Simulation summary

Within PBEsol, Pd₈VTi₃ in C2/m, monoclinic (remark: doubtful: it relaxed to a cell whose proportions differ from the given one's by over 8%) is found to have a magnetic moment of 0.09 μB per atom.
Within WC, Na2CdBr2Cl2 in Cmmm (remark: doubtful) is found to have a harmonic mean of the directional hole effective masses of 1.215 mₑ.
A (101̄0) slab of AlZn₂Y₄Mg in R3̄m, rhombohedral (4.4 Å thick) was studied in HSEsol (remark: doubtful: it includes the strain energy of another functional's geometry), where its surface energy γ equals 1.26 J m-2.
Within LDA, the (110) surface of Ta4NbW in P4/mmm (6.9 Å film) is found to have a density of states within about 0.2 eV of the Fermi energy of 1.067 states/eV per atom.
Within HSE06, a (010) slab of TiCs₂F₄Cl₂ in C2/m, monoclinic (13.7 Å thick) is found to have a calculated energy gap of 4.84 eV.
Within LDA, a nanosheet of CdV₂Br₆ is found to have an electron affinity χ of 3.81 eV.
Within mBEEF, a neutral As monovacancy in ScYAsSe in R3m, rhombohedral (28-atom host supercell, chemical potentials taken from the elemental phases) (remark: doubtful: it includes the strain energy of another functional's geometry) is found to have a formation energy E_f of 3.82 eV.
Within r²SCAN+D3(BJ), a nanosheet of MoZrPdSe₆ in Cm, monoclinic (thickness 1 layer) (remark: doubtful) is found to have a work function of 5.65 eV.
Within TM, substitutional Hf on the Ti site (site 2 of 3) in AlCu₂Ti in P4mm, tetragonal (on 1 of 12 sublattice sites) (remark: doubtful: it includes the strain energy of another functional's geometry) is found to have an energy of substitution of 0.11 eV.
Cu₅Zn₇Ca₂Ge₄ in Fmm2, orthorhombic was studied in PET-OMat-S (machine-learned potential), where its bulk modulus B0 equals 72 GPa.
Within r2SCAN, neutral antisite Te on the Se sublattice (site 3 of 5) in ordered Cd₀.₈₇₅Zn₀.₁₂₅Se₀.₆₂₅Te₀.₃₇₅ in P3m1, trigonal (48-atom host supercell, chemical potentials taken from the elemental phases) is found to have a formation energy E_f of 0.43 eV.
Within LDA, a (112̄0) slab of ordered In₀.₅Ga₀.₅As₀.₂₅Sb₀.₇₅ in P3m1, trigonal (6.6 Å thick) (remark: doubtful: it includes the strain energy of another functional's geometry) is found to have a surface energy γ of 0.48 J m-2.
PtSn₂S₆ in C2/m, monoclinic was studied in rev-vdW-DF2, where its lowest zone-centre optic mode frequency (negative when imaginary) equals 64.51 1/cm.
Substitutional Al on the As site in Ta₄C₂SbAs in P6̄m2, hexagonal (on 1 of 4 sublattice sites) was studied in r2SCAN, where its lattice constant a equals 3.333 Å, its c-axis length equals 12.46 Å, its mean distance between the dopant and its 6 nearest neighbours equals 2.702 Å and its volume change per atom equals 0.000 %.
A nanosheet of Hf₃S₄Se₂ in P31m, trigonal (thickness 1 layer) was studied in rVV10, where its electron affinity χ equals 5.11 eV.
Within r2SCAN, Au substituting for Ag (site 2 of 5) in SrLaAg10 in Pmmm (1 in 20) is found to have a lattice constant a of 4.614 Å, a cell parameter along the b axis of 5.655 Å, a c-axis length of 9.848 Å, a mean distance between the dopant and its 8 nearest neighbours of 2.856 Å and a volume change per atom of -0.052 %.